First-principles data

crystal  space group  system  theory  result
In5GaP3As3  Pmm2  tellurium substitutional on phosphorus (site 3 of 3), 1/6 substitution  DFT (r2SCAN)  lattice parameter along the a axis 4.271 angstrom; b lattice parameter 4.241 angstrom; c-axis lattice parameter 18.02 angstrom; mean dopant–neighbour distance over the 4 closest atoms 2.884 angstrom; change in average atomic volume 4.172 %
TiTa6W  Pm-3  -  DFT (r2SCAN)  lattice parameter along the a axis 5.236 angstrom; ρ_calc 15.23 g/cc; mean nearest-neighbour distance 2.682 angstrom; average nearest-neighbor distance around Ti (CN = 12) 2.931 angstrom
Mn2PtNi5  Pbam  -  DFT (PBEsol)  lattice parameter along the a axis 5.069 angstrom; b lattice parameter 10.13 angstrom; c-axis lattice parameter 3.566 angstrom
Al6AsSb5  C2  -  hybrid DFT (HSE06)  lattice parameter along the a axis 13.61 angstrom; b lattice parameter 6.081 angstrom; c-axis lattice parameter 8.616 angstrom; ρ_calc 4.152 g/cc; mean nearest-neighbour distance 2.589 angstrom; lattice angle β of the conventional cell 108.4 degrees